Calculated properties

At the PET-OMat-S+D3(BJ) (machine-learned potential) level, W$_4$S$_5$Se$_3$ in P1 shows a configurational energy relative to the ordered Cm structure containing 45% unlike pairs of -2.879 meV per atom.